Computed values

a (100)-oriented VCoPtPd surface (I-4m2, no. 119) (7.5 Å film) was studied in GGA-PBEsol (remark: doubtful), where its surface energy equals 2.6 J/m². Within AM05, a (101)-oriented β-MoNi4 surface (11.9 Å film) (remark: doubtful: it includes the strain energy of another functional's geometry) is found to have a surface energy of 3.4 J/m². a (101)-oriented Hg2SiTe4 surface (I-42m, no. 121) (11.1 Å film) was studied in r2SCAN+rVV10+SOC (remark: doubtful: it includes the strain energy of another functional's geometry), where its surface energy equals 0.3 J/m². a (10-10)-oriented Zr3NiCu2Al3 surface (P-62m, no. 189) (5.6 Å film) was studied in SevenNet-l3i5 (machine-learned potential), where its surface energy equals 1.8 J/m². a (100)-oriented ordered CdSe0.6Te0.4 surface (I-4m2, no. 119) (4.4 Å film) was studied in r²SCAN, where its surface energy equals 0.3 J/m². The (10-10) surface of PtNi3 (R-3m) (5.3 Å film) was studied in GGA-PBEsol, where its surface energy equals 2.3 J/m². a (001)-oriented Ti2VSi6 surface (C222, no. 21) (12.9 Å film) was studied in HSE (remark: doubtful: it includes the strain energy of another functional's geometry), where its surface energy equals 2.1 J/m². a (001)-oriented La2YNi surface (Pnma, no. 62) (9.4 Å film) was studied in HISS (remark: doubtful: it includes the strain energy of another functional's geometry), where its surface energy equals 0.9 J/m². a (100)-oriented TaRh surface (Pmma, no. 51) (20.4 Å film) was studied in r²SCAN, where its surface energy equals 2.4 J/m². Within r2SCAN+rVV10, the (11-20) surface of IrCo (P-6m2) (6.6 Å film) is found to have a surface energy of 3.1 J/m². The (100) surface of Au2AgIn (I-4m2) (10.2 Å film) was studied in HSE (remark: doubtful: it includes the strain energy of another functional's geometry), where its surface energy equals 0.9 J/m². a (110)-oriented Nb8In surface (I4/mmm, no. 139) (6.9 Å film) was studied in r2SCAN+rVV10, where its surface energy equals 2.9 J/m².